{"formula": "α-cristobalite SiO2(101) surface with 4.9 single silanol groups per nm²", "case": "band of the O-H stretch of weakly hydrogen-bonded OH bonded to Si (one mode per cell) at the reacting site after the step O-H* + SiMe3(NEt2) → O-SiMe2(NEt2)* + CH4, 1.6 nm² supercell", "xc": "r2SCAN+rVV10", "remark": "not checked against measurements; the product may have lower forms", "out-of-plane IR intensity per cell [km/mol]": 6.1}
{"formula": "Hf0.5Zr0.5O2:Pr (Pca2₁, 6.25% cation-site substitution, 1.56% of O sites vacant for charge balance)", "case": "zero external stress, single Hf15Zr15Pr2O63 SQS cell, concerted ferroelectric switching by O migration across the cation layers via Pbcm", "xc": "HSE06 on r2SCAN+rVV10 geometries", "remark": "not checked against measurements", "ferroelectric switching barrier [meV per formula unit]": 165.1}
{"formula": "Te_S + V_S (same atomic plane) in a free-standing 2H-MoS2 ML", "xc": "hybrid DFT (HSE06)", "favoured charge state q for E_F in the middle of the gap [e]": 0.00, "highest thermodynamically stable charge state [e]": 0.00, "lower limit of the stable charge-state range [e]": -1}
{"formula": "thermal ALD of Ir on Ir(100) from Ir(MeCp)(chd), then NH3", "case": "doses: 10 Pa for 2 s then 100 Pa for 10 s, with 5 s purges, chd: 1,3-cyclohexadiene", "xc": "a mean-field microkinetic model on RPBE//rev-vdW-DF2 (worse than guessing on published processes)", "remark": "this model missed its lab check; depends on steps whose barriers are unknown; the precursor already loosens a ligand as it lands; the model has no sink for the precursor's carbon, so any that stays limits growth; no growth of Ir; that may be false, as this functional puts deposition too far uphill", "net growth per cycle (GPC) of Ir at 100 °C [atoms/nm²]": 0.00, "net growth per cycle (GPC) of Ir at 200 °C [atoms/nm²]": 0.00}
{"formula": "RhH(CO)4* → Rh(CO)4* + H* on Rh(111) already carrying 7.9 × 10¹⁴ O adatoms/cm²", "case": "1.01 nm² surface supercell", "xc": "r2SCAN+rVV10//rev-vdW-DF2", "remark": "the same calculation in rev-vdW-DF2 missed its lab check on clean surfaces' barriers; the layer rearranges into a higher form than its reference, and a lower one may exist; the search may have missed a lower arrangement of the layer; the saddle is mainly another motion than the bond's breaking; the slab's lower magnetic state isn't used", "transition-state energy referenced to the vapor-phase reactant [eV]": -2.22}
{"formula": "amorphous Si3N4 surface carrying 4.3 × 10¹⁴ NH2/cm² and 4.3 × 10¹⁴ NH/cm²", "case": "band of the N-H stretch of NH bonded to two Si (one mode per cell) at the reacting site before the step N-H* + Hf(NMe2)4 → N-Hf(NMe2)3* + HNMe2, 1.2 nm² supercell", "xc": "DFT (PBEsol)", "remark": "not checked against measurements; one small patch, and a learned potential made the glass; rough, from few k-points", "infrared intensity per cell, sum of the two in-plane polarizations [km/mol]": 5.8}
{"formula": "Ru(0001), with a quarter layer of O in hcp hollows (2×2)", "case": "band of the C-H stretch of CH bonded to two C and Ru (8 modes per cell) at the reacting site after the step RuCp2 → C10H9Ru* + H* (RuCp2 dissociates at a C-H bond of a ring), 1.0 nm² cell", "xc": "r2SCAN+rVV10", "remark": "such values missed their lab check in r2SCAN+rVV10; the product may have lower forms", "harmonic wave number of the lowest-energy mode in the band [cm-1]": 3184, "harmonic vibrational frequency of the band's highest mode [cm-1]": 3233}
{"formula": "β-gallia", "sg": "C2/m", "case": "Na(Ga) center, Ga site with 6 O ligands, mean bond length 2.00 Å, net spin moment 1 μB when the charge is +1 and 0 μB when it is 0", "xc": "HISS + one-dimensional multiphonon theory with HSE06 coupling", "remark": "the host also self-traps holes; from an extrapolated curve; near or past the s-wave limit, so it only shows fast capture; such values missed their lab check badly, and real capture can be far faster", "hole trapping cross-section at 300 K, direct multiphonon mechanism, trap charge 0 before capture [cm²]": 2.1e-14}